[r²SCAN+rVV10] β-Si3N4(0001) surface bearing 6.0 NH2 and 6.0 NH per nm², with adsorbed HI, coverage 0.67 per nm², intact (remark: at best metastable, as a reacted form is lower in r2SCAN+rVV10): shortest nonbonded distance from adsorbate I to surface N = 3.26 Å, largest change in I-H bond length on adsorption = 0.011 Å